Computed values

hexagonal Ti₃P₂S₃ [P6̄2m]
functional: PET-OMAD-S (machine-learned potential)
lowest optical phonon frequency at Γ (imaginary shown as negative): -39.33 cm-1